DFT results

Calculations on the dissociation of adsorbed CH3OH into adsorbed CH2OH and H on Ru(0001) at an EtCp precoverage of 1.3 nm⁻² (surface cell area 1.59 nm²) with optB88-vdW//rev-vdW-DF2 (remark: not checked against measurements) yield a reaction energy E_rxn, non-interacting separate adsorbates of -0.07 eV.

Calculations on the reaction Mo(N(CH3)2)* → Mo(CH3NCH2)* + H* on Mo(321) with optB88-vdW//rev-vdW-DF2 (remark: this method puts whole depositions too far uphill) yield a reaction energy E_rxn, non-interacting separate adsorbates of -0.68 eV.

Calculations on the reaction O-[C5H13O2Si]* + HfCp(NMe2)3 → O-Hf(C5H5)(NMe2)2* + [C5H13O2Si]NMe2 (HfCp(NMe2)3 = (cyclopentadienyl)tris(dimethylamido)hafnium) at a full inhibitor layer of trimethoxy(propyl)silane (bound by Si(nPr)(OMe)3 + H* → SiC5H13O2* + CH4O; 2.8 per nm²), less one molecule per cell, on a-SiO2 (4.1 OH/nm²) (1.45 nm² supercell) with optB88-vdW//r2SCAN+rVV10 (remark: not checked against measurements; one patch of a glass that a learned potential made; the separated products may be too high; the slab has a lower form) yield a reaction energy from the separated reactants to the separated products of 0.03 eV.